DFT results

PBEsol predicts that a (101̄0) slab of Ta₂V₃Si (P6₃/mmc) has a surface energy of 2.78 J/m². r²SCAN gives a (2 1 0) slab of Sr₆In₂O (Fm3̄m) a surface energy of 0.55 J/m². r²SCAN+rVV10 gives the (20-1) surface of CuGa3(NO2)4(NO3)16 (C2) (remark: may be polar) a surface energy of 0.30 J/m². r²SCAN+rVV10 gives a (1 2 0) slab of Ba₃Sb₂O (Pbam) a surface energy of 0.67 J/m². r²SCAN gives a (1 1 1) slab of Ca₂In₃Sn₃ (Pmmm) (remark: perhaps lowered by a distortion) a surface energy of 0.54 J/m². r²SCAN+rVV10 gives a (1 0 1) slab of AgCu₂SbSe₄ (I4̄2m) a surface energy of 0.44 J/m². r²SCAN+rVV10 predicts that a (0 1 1̄) slab of Rb₂PbO₂ (P1̄) has a surface energy of 0.22 J/m². r²SCAN predicts that a (1 0 0) slab of Sm (Im3̄m) has a surface energy of 0.77 J/m². r²SCAN+rVV10 gives a (202̄1) slab of SrGa₅ (P6/mmm) (remark: perhaps lowered by a distortion) a surface energy of 0.66 J/m². r²SCAN gives a (022̄1) slab of Hf₂Ni₃Si (R3̄m) (no spin) a surface energy of 2.27 J/m². r²SCAN+rVV10 predicts that a (1 0 1) slab of NdGaTe₂ (Cmcm) has a surface energy of 0.63 J/m². r²SCAN predicts that the (10-11) surface of La2Ni3Ir (R-3m) (no spin) has a surface energy of 1.27 J/m². r²SCAN gives the (210) surface of Ga2Al4O8(O2) (Pnnm) (remark: perhaps lowered by a distortion) a surface energy of 1.33 J/m². r²SCAN gives the (001) surface of RbZn4As3 (P4/mmm) (remark: may be polar) a surface energy of 0.72 J/m². r²SCAN+rVV10 gives the (110) surface of TiSi2O6 (C2/c) a surface energy of 0.90 J/m². r²SCAN+rVV10 predicts that a (1 2̄ 0) slab of Ca₃₅PtN₁₂Te₁₈ (P1) has a surface energy of 0.74 J/m². r²SCAN+rVV10 gives a (3 1 1̄) slab of ordered CdGeAs₀.₅P₁.₅ (C2) a surface energy of 0.90 J/m². r²SCAN gives a (3 3 1) slab of Ba₂AuBi (Fm3̄m) a surface energy of 0.46 J/m². r²SCAN gives a (101̄4) slab of Sc₁₇VB₃₆ (R3̄m) a surface energy of 3.02 J/m². r²SCAN+rVV10 gives a (1 0 0) slab of ordered Ba₀.₇₅Sr₀.₂₅TiO₃ (I4mm) a surface energy of 1.51 J/m². r²SCAN gives a (101̄0) slab of Cs₂SnGe₃O₉ (P6₃/m) a surface energy of 0.97 J/m². r²SCAN predicts that the (100) surface of Al2Sn2O7 (C2/c) has a surface energy of 1.25 J/m². r²SCAN predicts that the (010) surface of LiNiAsO4 (Imma) has a surface energy of 1.14 J/m². r²SCAN gives a (2 0 3̄) slab of alpha-Zr₂O(PO₄)₂ a surface energy of 0.74 J/m². r²SCAN gives a (2 1 1) slab of LaPt₂Zn₄ (P4₂/mnm) a surface energy of 1.16 J/m². r²SCAN+rVV10 gives the (103) surface of PbIBr (Pnma) a surface energy of 0.32 J/m². r²SCAN predicts that a (1 0 2) slab of Sc₅S₃ (Pnma) has a surface energy of 0.95 J/m². r²SCAN predicts that a (011̄2) slab of Mo₃N₂ (R3̄m) has a surface energy of 2.78 J/m². r²SCAN gives the (100) surface of Ta2NiAs (P21/m) (no spin) a surface energy of 1.87 J/m². r²SCAN predicts that a (1 0 1) slab of MnRhGe (Pnma) has a surface energy of 1.41 J/m². r²SCAN gives a (2 1 1̄) slab of FeGaO₄ (P2₁/c) a surface energy of 1.23 J/m². r²SCAN gives a (2 0 1) slab of Hf₂NbSi₂ (P4/mbm) a surface energy of 2.26 J/m².